Computed values

Within r²SCAN+rVV10, amorphous HfO2 with 6.7 OH per nm², after adsorbing 6.7 HF per nm² (1.20 nm² cell) (remark: a rebuilt layer, which a real surface needn't reach; from a provisional projection; one patch of a glass that a learned potential made) is found to have a F-Hf ICOHP (avg.), added F attached to 1 Hf of -5.26 eV and an average covalent bond order ICOBI between F and Hf for newly added F bonded to 1 Hf of 0.57.